KCaMoF₆ (No. 163) by r²SCAN+U => nearest-neighbour Mo–F distance 2.07 Å, nearest-neighbour Ca–F distance 2.27 Å, nearest-neighbour K–F distance 2.65 Å
C₁₈H₁₄BrNO₂S (No. 2) by r²SCAN+rVV10 => nearest-neighbour C–H distance 1.08 Å, nearest-neighbour C–O distance 1.21 Å, nearest-neighbour C–N distance 1.33 Å, minimum C–C interatomic distance 1.39 Å, nearest-neighbour N–S distance 1.64 Å, nearest-neighbour C–Br distance 1.90 Å
La₂Pd₃In₅ (No. 36) by r2SCAN => nearest-neighbour Pd–In distance 2.76 Å, nearest-neighbour La–Pd distance 2.85 Å
Bi₄V₂O₁₁ (No. 1) by r2SCAN => nearest-neighbour V–O distance 1.65 Å, nearest-neighbour Bi–O distance 2.09 Å
Nb2NiSn (P4/mmm) by r2SCAN => minimum Nb–Nb interatomic distance 2.76 Å, nearest-neighbour Ni–Sn distance 2.76 Å
K₃LiHf₂S₆ (No. 12) by r2SCAN => nearest-neighbour Hf–S distance 2.57 Å, nearest-neighbour Li–S distance 2.71 Å, nearest-neighbour K–S distance 3.06 Å
CaLaNi₂Pt₆B₂ (No. 65) by r2SCAN => nearest-neighbour Pt–B distance 2.18 Å, nearest-neighbour Ni–Pt distance 2.60 Å, nearest-neighbour Ca–Pt distance 3.10 Å, nearest-neighbour La–Ni distance 3.10 Å
Ca₅Pt₂In (No. 140) by r2SCAN => minimum Pt–Pt interatomic distance 2.79 Å, nearest-neighbour Ca–Pt distance 2.98 Å, nearest-neighbour Ca–In distance 3.36 Å